First-principles data

Formula	Symmetry	System	Functional	Remark	Result
ZrTeS$_{4}$	C2/m	-	r²SCAN+D3(BJ)	-	reciprocal of the direction-averaged inverse hole effective mass 0.265 m_e
Ti3Ru2Cu	P4/mmm	-	r²SCAN+SOC	-	mean density of states in a window of roughly ±0.2 eV centred on E$_{F}$ 0.679 states/eV per atom
Ag$_{2}$CrGaF$_{8}$	Cmmm	V$_{Ag}^{0}$, 24-atom supercell, elemental reference states	r2SCAN	-	energy of formation 1.19 eV
RuCoCu	-	(10-10) film, roughly 9 Å in thickness, outermost Cu sites occupied by Pt	r2SCAN	doubtful	electron work function 4.81 eV
ordered Mg$_{0.5}$Zn$_{0.5}$Se$_{0.5}$Te$_{0.5}$	R3m	V$_{Zn}^{0}$, 28-atom supercell	r2SCAN	-	average outward relaxation of the first-neighbor shell around the defect 0.025 angstrom; largest atomic shift in the host crystal 0.325 angstrom
Sc4BiS2	P21/m	neutral Bi-on-Sc antisite (4-fold site), 28-atom cell	HSE06	-	mean density of states in a window of roughly ±0.4 eV centred on E$_{F}$ 0.404 states/eV per atom
ordered Ga$_{0.2}$Al$_{0.8}$As$_{0.8}$Sb$_{0.2}$	F222	In$_{Al}$ (next to 2 As and 2 Sb), 1/12 substitution	HSE06	-	calculated max. energy gap near E$_{F}$ 1.479 eV; calculated HOMO-LUMO gap 1.479 eV
NaFeSO$_{4}$F	P-1	-	mBEEF	-	largest atomic spin magnetic moment 3.688 μB